Calculated properties

- m-HfO2, F substitutional on O next to a Lu substitutional on Hf (FO–LuHf), charge -1, spin 1/2, on the O site with 3 Hf at a mean 2.08 Å, about C1 symmetry, nucleus: F with 2 Hf at 2.16 to 2.22 Å, 1 Lu at 2.23 Å and 1 O at 2.48 Å, part of the defect, 2.16 Å from the atom with the most spin: r²SCAN on HSE06 geometries Voronoi spin population of the atom 0.009 electrons